Simulation summary

Compound, Case, Theory, Remark, QCC C_Q for In-115 [MHz], Electric-field-gradient (EFG) asymmetry η
low-density a-InGaZnO4 (ρ = 5.24 g/cm³), "In atom (bonded to 6 O; 3.58 Å from the defect) at an O vacancy holding one H (charge +1; as H on metal; the missing O was bonded to 2 In and 1 Ga; nearest metals In at 2.0 Å, Ga at 2.0 Å, In at 2.1 Å, Ga at 3.0 Å and In at 3.5 Å)", DFT-r2SCAN, "such values missed their lab check, which had only other elements; a learned potential made the glass", 267, 0.70